First-principles data

- Ta<sub>4</sub>AlSi in I422, No. 97: DFT-r2SCAN average DOS within approximately ±0.2 eV of the Fermi level 0.574 states/eV per atom